Q: What does r2SCAN on HSE06 geometries give for $\mathrm{Co_{Ge}}$ in Ge-I (at the measured lattice, charge -2, spin 3/2, about Td symmetry, nucleus: Ge with 4 Ge at 2.45 to 2.46 Å, 8.01 Å from the atom with the most spin, mean of 12 alike) (remark: the isotropic part lacks core polarization)?
A: The isotropic ⁷³Ge hyperfine coupling a is -1.85 MHz and the axial ⁷³Ge hyperfine coupling b (A∥ = a + 2b) is -0.11 MHz.

Q: What does PBEsol on HSE06 geometries give for Hg on Ge's site in rutile GeO2 in P42/mnm (charge 0, spin 1, about D2h symmetry, nucleus: Ge with 6 O at 1.84 to 1.93 Å, 2.95 Å from the atom with the most spin, mean of 2 alike) (remark: the isotropic part lacks core polarization)?
A: The isotropic ⁷³Ge hyperfine coupling a is 4.45 MHz and the axial ⁷³Ge hyperfine coupling b (A∥ = a + 2b) is -0.10 MHz.